Relaxed structures from a DFT study of the reaction O-H* + InMe3 → O-InMe2* + CH4 (first ligand exchange) on 4H-SiC(0001), with one OH on each top Si atom

They can include metastable forms, forms that only their symmetry keeps from distorting, and reference structures, such as a clean host or a free molecule. Many lattices were held, and may come from another functional. Learned potentials proposed many of the starting structures, and made any amorphous part.

A slab (50 C, 29 H, 1 In, 12 O and 48 Si atoms), relaxed in r2SCAN+rVV10 with the first 36 atoms held:
140
Lattice="10.6518 0 0 -5.3259 9.2248 0 0 0 27.5" pbc="T T F"
H 0 0 6
H 5.326 0 6
H 2.663 1.538 6
H 7.989 1.538 6
H 0 3.075 6
H 5.326 3.075 6
H -2.663 4.613 6
H 2.663 4.613 6
H 0 6.15 6
H 5.326 6.15 6
H -2.663 7.688 6
H 2.663 7.688 6
C 0 0 7.098
C 5.326 0 7.098
C 2.663 1.537 7.098
C 7.989 1.537 7.098
C 0 3.075 7.098
C 5.326 3.075 7.098
C -2.663 4.612 7.098
C 2.663 4.612 7.098
C 0 6.15 7.098
C 5.326 6.15 7.098
C -2.663 7.687 7.098
C 2.663 7.687 7.098
Si 3.551 0 7.729
Si 8.877 0 7.729
Si 0.888 1.537 7.729
Si 6.214 1.537 7.729
Si -1.775 3.075 7.729
Si 3.551 3.075 7.729
Si 0.888 4.612 7.729
Si 6.213 4.612 7.729
Si -1.775 6.15 7.729
Si 3.551 6.15 7.729
Si -4.438 7.687 7.729
Si 0.888 7.687 7.729
C 3.551 0.002 9.614
C 8.877 0.001 9.616
C 0.887 1.536 9.616
C 6.214 1.536 9.615
C -1.775 3.076 9.615
C 3.55 3.077 9.615
C 0.887 4.611 9.615
C 6.213 4.613 9.616
C -1.775 6.152 9.614
C 3.551 6.151 9.616
C -4.438 7.687 9.615
C 0.889 7.686 9.616
Si 2.663 1.54 10.244
Si 7.99 1.539 10.244
Si 0 3.072 10.245
Si 5.326 3.073 10.241
Si -2.662 4.615 10.242
Si 2.662 4.614 10.244
Si 0.001 6.148 10.243
Si 5.326 6.151 10.246
Si -2.662 7.69 10.243
Si 2.665 7.689 10.245
Si 0 9.223 10.242
Si 5.326 9.222 10.247
C 2.663 1.542 12.125
C 7.991 1.542 12.127
C 0.001 3.069 12.127
C 5.325 3.07 12.122
C -2.662 4.618 12.122
C 2.662 4.618 12.126
C 0.001 6.145 12.126
C 5.325 6.149 12.131
C -2.662 7.694 12.122
C 2.665 7.692 12.13
C 0 9.22 12.124
C 5.326 9.219 12.129
Si 1.773 0.007 12.765
Si 7.101 0.006 12.755
Si -0.882 1.527 12.769
Si 4.438 1.531 12.757
Si 1.776 3.081 12.761
Si 7.101 3.084 12.754
Si -0.887 4.605 12.759
Si 4.438 4.605 12.756
Si -3.548 6.158 12.756
Si 1.776 6.157 12.761
Si -0.889 7.68 12.758
Si 4.44 7.686 12.776
C 1.78 0.018 14.647
C 7.108 0.017 14.646
C 4.446 1.519 14.65
C 7.105 3.098 14.642
C -0.881 4.594 14.649
C 4.443 4.591 14.644
C -3.541 6.17 14.642
C -0.876 1.516 14.658
C 1.782 3.092 14.654
C 1.781 6.168 14.658
C -0.882 7.669 14.65
C 4.444 7.675 14.682
Si 8.004 1.565 15.238
Si 5.343 6.124 15.247
Si 0.011 9.204 15.249
Si 2.674 1.551 15.258
Si 0.012 3.053 15.263
Si 5.338 3.055 15.255
Si -2.65 4.636 15.255
Si 2.678 4.63 15.259
Si 0.008 6.128 15.259
Si -2.655 7.713 15.257
Si 2.674 7.71 15.254
Si -5.304 9.209 15.344
O 2.797 1.632 16.908
O 8.09 1.648 16.881
O 0.112 2.997 16.915
O 5.433 2.98 16.906
O -2.546 4.714 16.905
O 2.791 4.714 16.909
O 5.461 6.006 16.889
O 0.107 6.058 16.911
O -2.575 7.8 16.908
O 2.639 7.811 16.944
O 0.126 9.106 16.906
O -5.193 9.141 16.951
H 1.758 8.148 17.223
H 1.978 1.944 17.326
H 7.303 2.033 17.3
H -0.688 2.624 17.32
H 4.633 2.602 17.308
H 1.978 5.043 17.326
H 7.31 5.103 17.307
H 4.718 5.539 17.303
H -0.691 5.677 17.316
H -3.376 8.234 17.263
H -0.684 8.751 17.312
In 4.204 8.573 18.543
H 7.472 0.915 19.425
H 8.929 1.917 19.39
H 4.236 5.953 19.388
H 5.899 6.57 19.391
C 8.542 0.929 19.643
C 4.863 6.818 19.625
H 8.68 0.755 20.713
H 4.771 7.019 20.694

A slab (50 C, 29 H, 1 In, 12 O and 48 Si atoms), relaxed in r2SCAN+rVV10 with the first 36 atoms held:
140
Lattice="10.6518 0 0 -5.3259 9.2248 0 0 0 27.5" pbc="T T F"
H 0 0 6
H 5.326 0 6
H 2.663 1.538 6
H 7.989 1.538 6
H 0 3.075 6
H 5.326 3.075 6
H -2.663 4.613 6
H 2.663 4.613 6
H 0 6.15 6
H 5.326 6.15 6
H -2.663 7.688 6
H 2.663 7.688 6
C 0 0 7.098
C 5.326 0 7.098
C 2.663 1.537 7.098
C 7.989 1.537 7.098
C 0 3.075 7.098
C 5.326 3.075 7.098
C -2.663 4.612 7.098
C 2.663 4.612 7.098
C 0 6.15 7.098
C 5.326 6.15 7.098
C -2.663 7.687 7.098
C 2.663 7.687 7.098
Si 3.551 0 7.729
Si 8.877 0 7.729
Si 0.888 1.537 7.729
Si 6.214 1.537 7.729
Si -1.775 3.075 7.729
Si 3.551 3.075 7.729
Si 0.888 4.612 7.729
Si 6.213 4.612 7.729
Si -1.775 6.15 7.729
Si 3.551 6.15 7.729
Si -4.438 7.687 7.729
Si 0.888 7.687 7.729
C 3.55 0.001 9.613
C 8.877 0.001 9.616
C 0.887 1.536 9.615
C 6.214 1.537 9.615
C -1.776 3.077 9.615
C 3.551 3.076 9.614
C 0.888 4.611 9.616
C 6.213 4.613 9.616
C -1.776 6.151 9.614
C 3.551 6.151 9.615
C -4.439 7.687 9.616
C 0.889 7.686 9.615
Si 10.651 -0.001 10.248
Si 2.663 1.538 10.242
Si 7.99 1.54 10.244
Si 0 3.073 10.245
Si 5.327 3.075 10.243
Si -2.664 4.614 10.245
Si 2.664 4.614 10.243
Si 0 6.149 10.242
Si 5.325 6.151 10.248
Si -2.664 7.689 10.243
Si 2.666 7.689 10.245
Si -0.001 9.223 10.24
C 2.663 1.54 12.121
C 7.991 1.542 12.128
C 0 3.071 12.128
C 5.328 3.073 12.126
C -2.664 4.617 12.127
C 2.666 4.616 12.124
C 0 6.147 12.122
C 5.325 6.15 12.133
C -2.665 7.691 12.124
C 2.666 7.691 12.129
C -0.002 9.221 12.12
C 5.325 9.223 12.132
Si 1.773 0.006 12.765
Si 7.098 0.005 12.751
Si 4.438 1.533 12.755
Si 9.767 1.531 12.772
Si 1.779 3.079 12.756
Si 7.103 3.08 12.761
Si -0.887 4.609 12.756
Si 4.44 4.608 12.763
Si -3.551 6.157 12.763
Si 1.776 6.153 12.756
Si -0.89 7.683 12.756
Si 4.442 7.688 12.779
C 1.78 0.017 14.647
C 7.101 0.013 14.637
C 4.446 1.524 14.644
C 1.786 3.089 14.642
C -0.882 4.605 14.645
C 1.78 6.16 14.644
C -0.886 7.674 14.645
C -0.882 1.53 14.672
C 7.112 3.088 14.661
C 4.448 4.598 14.655
C -3.544 6.166 14.655
C 4.447 7.683 14.681
Si 7.998 1.541 15.242
Si 0.021 3.073 15.249
Si 2.669 7.702 15.248
Si 2.676 1.552 15.254
Si 5.339 3.055 15.26
Si -2.646 4.634 15.257
Si 2.679 4.628 15.258
Si 0.012 6.139 15.251
Si 5.34 6.136 15.274
Si -2.656 7.714 15.258
Si -5.304 9.222 15.342
Si 0.006 9.208 15.252
O 2.805 1.637 16.903
O 8.018 1.551 16.926
O 5.462 2.955 16.912
O 0.203 3.092 16.889
O -2.528 4.69 16.912
O 2.803 4.704 16.906
O 5.463 6.027 16.92
O 0.114 6.101 16.905
O -2.577 7.795 16.91
O 2.676 7.771 16.898
O 0.083 9.136 16.905
O -5.201 9.215 16.948
H 7.2 1.949 17.285
H 1.988 1.954 17.321
H 4.653 2.6 17.32
H 1.983 4.993 17.338
H 7.321 5.048 17.328
H 4.653 5.681 17.33
H -0.711 5.81 17.327
H 1.785 7.9 17.268
H -3.384 8.201 17.28
H -0.744 8.804 17.296
H -0.593 3.054 17.435
In 9.427 0.324 18.514
H -1.533 3.028 19.162
H 3.906 6.923 19.264
C -0.892 2.225 19.541
H 0.149 2.553 19.49
H 2.417 7.764 19.727
C 3.506 7.841 19.697
H -1.148 2.076 20.593
H 3.872 7.96 20.719

A slab (50 C, 29 H, 1 In, 12 O and 48 Si atoms), relaxed in r2SCAN+rVV10 with the first 36 atoms held:
140
Lattice="10.6518 0 0 -5.3259 9.2248 0 0 0 27.5" pbc="T T F"
H 0 0 6
H 5.326 0 6
H 2.663 1.538 6
H 7.989 1.538 6
H 0 3.075 6
H 5.326 3.075 6
H -2.663 4.613 6
H 2.663 4.613 6
H 0 6.15 6
H 5.326 6.15 6
H -2.663 7.688 6
H 2.663 7.688 6
C 0 0 7.098
C 5.326 0 7.098
C 2.663 1.537 7.098
C 7.989 1.537 7.098
C 0 3.075 7.098
C 5.326 3.075 7.098
C -2.663 4.612 7.098
C 2.663 4.612 7.098
C 0 6.15 7.098
C 5.326 6.15 7.098
C -2.663 7.687 7.098
C 2.663 7.687 7.098
Si 3.551 0 7.729
Si 8.877 0 7.729
Si 0.888 1.537 7.729
Si 6.214 1.537 7.729
Si -1.775 3.075 7.729
Si 3.551 3.075 7.729
Si 0.888 4.612 7.729
Si 6.213 4.612 7.729
Si -1.775 6.15 7.729
Si 3.551 6.15 7.729
Si -4.438 7.687 7.729
Si 0.888 7.687 7.729
C 3.55 0 9.613
C 8.877 0.001 9.616
C 0.887 1.536 9.615
C 6.215 1.537 9.615
C -1.775 3.077 9.615
C 3.552 3.076 9.615
C 0.888 4.611 9.615
C 6.213 4.613 9.616
C -1.776 6.151 9.614
C 3.551 6.151 9.615
C -4.439 7.687 9.616
C 0.889 7.686 9.615
Si 10.651 -0.001 10.248
Si 2.663 1.538 10.242
Si 7.991 1.54 10.244
Si 0 3.073 10.245
Si 5.327 3.075 10.243
Si -2.664 4.614 10.244
Si 2.664 4.613 10.243
Si 0 6.149 10.241
Si 5.325 6.151 10.247
Si -2.664 7.689 10.243
Si 2.666 7.688 10.245
Si -0.001 9.223 10.24
C 2.663 1.541 12.121
C 7.992 1.542 12.127
C 0 3.07 12.128
C 5.328 3.072 12.126
C -2.663 4.616 12.127
C 2.666 4.616 12.123
C 0 6.147 12.122
C 5.325 6.15 12.132
C -2.665 7.691 12.123
C 2.667 7.691 12.128
C -0.002 9.221 12.12
C 5.325 9.222 12.131
Si 7.099 0.004 12.75
Si 1.774 0.006 12.763
Si 4.438 1.533 12.755
Si 9.767 1.531 12.772
Si 1.778 3.08 12.756
Si 7.104 3.079 12.761
Si -0.887 4.608 12.756
Si 4.44 4.608 12.762
Si -3.551 6.156 12.762
Si 1.776 6.154 12.755
Si -0.89 7.682 12.755
Si 4.442 7.687 12.779
C 1.782 0.016 14.645
C 7.101 0.012 14.634
C 4.446 1.524 14.644
C 1.786 3.089 14.643
C -0.882 4.604 14.646
C 1.78 6.161 14.644
C -0.885 7.673 14.644
C -0.881 1.527 14.672
C 7.112 3.087 14.661
C 4.448 4.596 14.653
C -3.544 6.165 14.655
C 4.447 7.681 14.68
Si 7.998 1.54 15.241
Si 2.669 7.704 15.247
Si 0.007 9.207 15.248
Si 2.677 1.552 15.254
Si 0.019 3.07 15.252
Si 5.339 3.055 15.259
Si -2.646 4.633 15.258
Si 2.679 4.629 15.257
Si 0.012 6.138 15.251
Si 5.34 6.134 15.272
Si -2.655 7.712 15.256
Si -5.302 9.219 15.338
O 8.023 1.546 16.922
O 2.804 1.639 16.903
O 5.456 2.958 16.911
O 0.196 3.077 16.893
O -2.53 4.689 16.912
O 2.801 4.71 16.906
O 5.457 6.022 16.918
O 0.114 6.096 16.905
O -2.576 7.796 16.909
O 2.662 7.788 16.901
O 0.089 9.13 16.902
O -5.189 9.205 16.943
H 1.766 7.947 17.249
H 7.211 1.946 17.289
H 1.987 1.961 17.317
H 4.645 2.604 17.316
H 1.986 5.019 17.334
H 7.319 5.048 17.327
H 4.65 5.659 17.32
H -0.706 5.789 17.325
H -3.385 8.203 17.274
H -0.737 8.797 17.294
H -0.601 2.983 17.431
In 9.44 0.233 18.52
H -1.588 2.934 19.145
H 4.073 6.823 19.245
C -0.943 2.145 19.544
H 0.095 2.486 19.507
H 2.536 7.567 19.715
C 3.619 7.709 19.69
H 9.438 2 20.592
H 3.978 7.835 20.713

A slab (50 C, 29 H, 1 In, 12 O and 48 Si atoms), relaxed in r2SCAN+rVV10 with the first 36 atoms held:
140
Lattice="10.6518 0 0 -5.3259 9.2248 0 0 0 27.5" pbc="T T F"
H 0 0 6
H 5.326 0 6
H 2.663 1.538 6
H 7.989 1.538 6
H 0 3.075 6
H 5.326 3.075 6
H -2.663 4.613 6
H 2.663 4.613 6
H 0 6.15 6
H 5.326 6.15 6
H -2.663 7.688 6
H 2.663 7.688 6
C 0 0 7.098
C 5.326 0 7.098
C 2.663 1.537 7.098
C 7.989 1.537 7.098
C 0 3.075 7.098
C 5.326 3.075 7.098
C -2.663 4.612 7.098
C 2.663 4.612 7.098
C 0 6.15 7.098
C 5.326 6.15 7.098
C -2.663 7.687 7.098
C 2.663 7.687 7.098
Si 3.551 0 7.729
Si 8.876 0 7.729
Si 0.888 1.537 7.729
Si 6.214 1.537 7.729
Si -1.775 3.075 7.729
Si 3.551 3.075 7.729
Si 0.888 4.612 7.729
Si 6.214 4.612 7.729
Si -1.775 6.15 7.729
Si 3.551 6.15 7.729
Si -4.438 7.687 7.729
Si 0.888 7.687 7.729
C 3.551 0.002 9.614
C 8.877 0.001 9.616
C 0.887 1.535 9.616
C 6.215 1.536 9.615
C -1.775 3.076 9.615
C 3.55 3.077 9.615
C 0.888 4.61 9.615
C 6.214 4.613 9.616
C -1.774 6.152 9.614
C 3.551 6.151 9.616
C -4.438 7.686 9.615
C 0.889 7.686 9.616
Si 2.663 1.539 10.244
Si 7.991 1.539 10.244
Si 0 3.072 10.245
Si 5.326 3.073 10.241
Si -2.662 4.615 10.242
Si 2.663 4.614 10.244
Si 0.001 6.148 10.243
Si 5.326 6.15 10.246
Si -2.662 7.69 10.243
Si 2.665 7.689 10.245
Si 0 9.223 10.242
Si 5.326 9.222 10.247
C 2.663 1.542 12.125
C 7.991 1.542 12.127
C 0.001 3.068 12.127
C 5.326 3.07 12.122
C -2.661 4.618 12.122
C 2.662 4.617 12.126
C 0.001 6.145 12.126
C 5.325 6.148 12.131
C -2.662 7.693 12.122
C 2.666 7.691 12.13
C 0 9.22 12.124
C 5.326 9.218 12.129
Si 1.773 0.007 12.765
Si 7.101 0.006 12.754
Si -0.882 1.527 12.769
Si 4.438 1.531 12.757
Si 1.776 3.081 12.761
Si 7.101 3.084 12.754
Si -0.887 4.604 12.758
Si 4.438 4.605 12.756
Si -3.548 6.158 12.756
Si 1.776 6.157 12.761
Si -0.889 7.68 12.758
Si 4.44 7.686 12.776
C 1.78 0.018 14.646
C 7.107 0.017 14.645
C 4.446 1.519 14.65
C 7.104 3.098 14.641
C -0.881 4.594 14.648
C 4.442 4.591 14.644
C -3.542 6.17 14.642
C -0.883 7.668 14.649
C 9.775 1.516 14.658
C 1.782 3.092 14.654
C 1.781 6.169 14.658
C 4.444 7.674 14.682
Si 8.003 1.565 15.237
Si 5.343 6.123 15.248
Si 0.011 9.204 15.248
Si 2.674 1.551 15.258
Si 0.011 3.052 15.262
Si 5.338 3.054 15.254
Si -2.65 4.635 15.254
Si 2.678 4.63 15.259
Si 0.008 6.128 15.259
Si -2.655 7.713 15.257
Si 2.673 7.711 15.254
Si -5.304 9.208 15.343
O 2.796 1.632 16.907
O 8.085 1.645 16.881
O 0.112 2.996 16.914
O 5.435 2.979 16.906
O -2.546 4.713 16.904
O 2.791 4.716 16.909
O 5.463 6.005 16.889
O 0.105 6.057 16.91
O -2.575 7.801 16.908
O 2.636 7.817 16.944
O -5.191 9.139 16.95
O 0.126 9.104 16.905
H 1.753 8.154 17.219
H 1.976 1.941 17.326
H 7.296 2.032 17.296
H -0.69 2.627 17.32
H 4.633 2.604 17.309
H 1.976 5.042 17.326
H 7.31 5.1 17.307
H 4.716 5.545 17.305
H -0.694 5.678 17.314
H -3.377 8.234 17.262
H -0.684 8.748 17.31
In 4.199 8.588 18.542
H 8.995 1.956 19.36
H 4.164 5.964 19.375
H 5.84 6.544 19.4
H 7.525 0.979 19.471
C 8.603 0.979 19.647
C 4.807 6.813 19.622
H 8.78 0.824 20.714
H 4.706 7.012 20.692

A slab (50 C, 29 H, 1 In, 12 O and 48 Si atoms), relaxed in r2SCAN+rVV10 with the first 36 atoms held:
140
Lattice="10.6518 0 0 -5.3259 9.2248 0 0 0 27.5" pbc="T T F"
H 0 0 6
H 5.326 0 6
H 2.663 1.538 6
H 7.989 1.538 6
H 0 3.075 6
H 5.326 3.075 6
H -2.663 4.613 6
H 2.663 4.613 6
H 0 6.15 6
H 5.326 6.15 6
H -2.663 7.688 6
H 2.663 7.688 6
C 0 0 7.098
C 5.326 0 7.098
C 2.663 1.537 7.098
C 7.989 1.537 7.098
C 0 3.075 7.098
C 5.326 3.075 7.098
C -2.663 4.612 7.098
C 2.663 4.612 7.098
C 0 6.15 7.098
C 5.326 6.15 7.098
C -2.663 7.687 7.098
C 2.663 7.687 7.098
Si 3.551 0 7.729
Si 8.877 0 7.729
Si 0.888 1.537 7.729
Si 6.214 1.537 7.729
Si -1.775 3.075 7.729
Si 3.551 3.075 7.729
Si 0.888 4.612 7.729
Si 6.213 4.612 7.729
Si -1.775 6.15 7.729
Si 3.551 6.15 7.729
Si -4.438 7.687 7.729
Si 0.888 7.687 7.729
C 8.877 -0.001 9.615
C 0.887 1.539 9.615
C 6.215 1.539 9.616
C -1.776 3.074 9.615
C 3.551 3.074 9.614
C 0.887 4.613 9.616
C 6.213 4.615 9.614
C -1.776 6.149 9.614
C 3.551 6.149 9.614
C -4.438 7.69 9.615
C 0.888 7.689 9.615
C -1.775 9.223 9.614
Si 0 0.003 10.246
Si 5.326 0.002 10.243
Si 2.663 1.535 10.242
Si 7.99 1.536 10.245
Si -0.001 3.075 10.245
Si 5.326 3.077 10.243
Si 2.664 4.611 10.242
Si 7.988 4.611 10.243
Si -0.001 6.152 10.241
Si 5.326 6.153 10.244
Si -2.663 7.686 10.244
Si 2.664 7.686 10.244
C 0 0.007 12.127
C 5.326 0.006 12.125
C 2.663 1.532 12.122
C 7.991 1.533 12.129
C -0.001 3.078 12.129
C 5.327 3.08 12.125
C 2.664 4.608 12.121
C 7.987 4.608 12.125
C -0.001 6.156 12.121
C 5.326 6.157 12.125
C -2.663 7.683 12.125
C 2.665 7.683 12.127
Si -0.886 1.539 12.774
Si 4.436 1.545 12.758
Si 1.778 3.068 12.755
Si 7.101 3.069 12.76
Si -0.889 4.621 12.754
Si 4.439 4.621 12.758
Si 1.775 6.142 12.754
Si 7.1 6.145 12.76
Si -0.888 7.695 12.757
Si 4.443 7.698 12.767
Si -3.553 9.219 12.764
Si 1.776 9.219 12.756
C 4.443 1.557 14.65
C 1.783 3.057 14.642
C -0.885 4.635 14.641
C 4.444 4.631 14.648
C 1.778 6.129 14.642
C -3.547 9.209 14.646
C 1.783 9.21 14.65
C -0.881 1.551 14.678
C 7.106 3.058 14.656
C 7.106 6.135 14.652
C -0.881 7.707 14.65
C 4.449 7.709 14.655
Si 0.013 3.103 15.244
Si 2.68 7.66 15.238
Si 0.02 0.015 15.341
Si 5.337 0.023 15.251
Si 2.669 1.513 15.257
Si 8.001 1.519 15.253
Si 5.333 3.098 15.258
Si -2.65 4.598 15.256
Si 2.675 4.59 15.254
Si 0.012 6.172 15.253
Si 5.337 6.173 15.261
Si -2.653 7.676 15.257
O 0.127 0.072 16.948
O 5.452 0.122 16.907
O 2.745 1.426 16.908
O 7.979 1.434 16.944
O 0.115 3.221 16.887
O 5.431 3.17 16.91
O -2.538 4.517 16.907
O 2.779 4.51 16.904
O 0.105 6.246 16.905
O 5.435 6.227 16.913
O -2.531 7.596 16.907
O 2.773 7.571 16.882
H 7.105 1.09 17.235
H 4.644 0.482 17.313
H 1.949 0.984 17.263
H 4.634 3.556 17.312
H -0.623 3.71 17.286
H 1.986 4.12 17.309
H 7.299 4.191 17.324
H -0.694 6.628 17.306
H 4.632 6.6 17.313
H 1.982 7.197 17.303
H -3.351 7.286 17.324
In 9.551 0.679 18.547
H 0.841 2.479 19.288
H 1.986 8.53 19.302
H -0.745 3.238 19.509
H 3.371 7.438 19.452
C -0.18 2.31 19.631
C 3.028 8.459 19.623
H -0.172 2.057 20.694
H 3.081 8.678 20.692
